- LaMgTl intermetallic in P-62m: r²SCAN Im ε_inter at ħω = 0.5 eV 25, Im ε_inter at ħω = 0.75 eV 39, Im ε_inter at ħω = 1 eV 37, Im ε_inter at ħω = 1.25 eV 38, Im ε_inter at ħω = 1.5 eV 34, Im ε_inter at ħω = 2 eV 29
- TlCoRhSe3 (thallium cobalt rhodium selenide) in P2_1/m: r²SCAN shortest Co–Se bond length 2.36 angstrom, shortest Rh–Se bond length 2.47 angstrom, shortest Tl–Se bond length 3.26 angstrom
- Ba2In2Sn2P (barium indium tin phosphide) in C2/m: r²SCAN shear modulus G 15.7 GPa, Young's modulus 40.4 GPa, Poisson's coefficient ν 0.28, ρ 5.71 g/cm^3, hydrostatic bulk modulus 30.2 GPa, universal anisotropy index A^U 2.0
- Ba3SnTeS4 in Cmcm: r2SCAN+rVV10 conduction-band density-of-states effective mass 0.59 m_0, conduction band effective density of states N_c at room temperature 1.1e+19 per cm³, gap to the next-higher conduction band 0.20 eV, valence-band hole effective mass 1.2 m_0, hole DOS mass m_dh 3.5 m_0, valence band effective density of states N_v at room temperature 1.6e+20 per cm³
- NaCuZrTeSe2 in Cmcm: r²SCAN solar absorptance α_s (opaque) 65 %, visible light transmittance of a 10 nm film 38 %, width of the energy range where the principal components of Re ε differ in sign 0.00 eV, avg. Im ε_inter for λ from 800 to 2500 nm 2.3
- CuNi2AsO6 in P1: r2SCAN+U average net Bader charge per Cu atom 1.28 e, average net Bader charge per Ni atom 1.41 e, average net Bader charge per As atom 2.82 e, average net Bader charge per O atom -1.15 e
- SrNiSn2 intermetallic in Pnma: r²SCAN number of electrons in occupied 3d states per Ni atom 9.0, band center ε_3d − E_F of occupied Ni states -1.76 eV, number of electrons in occupied 5s states per Sn atom 1.6, band center ε_5s − E_F of occupied Sn states -7.36 eV, number of electrons in occupied 5p states per Sn atom 3.1, band center ε_5p − E_F of occupied Sn states -2.49 eV
- MnGa2AsO8 in Cmmm: r2SCAN+U bulk modulus B 210 GPa